1. Al6P5As (P-4m2), -1.6% uniaxial strain along [001]: PBEsol atomic volume 21 Å³/atom